{"formula": "tetragonal ZrVN2", "sg": "#141", "xc": "r2SCAN", "remark": "not the ground state", "cell parameter a [Å]": 4.446, "length of lattice vector c [Å]": 8.789}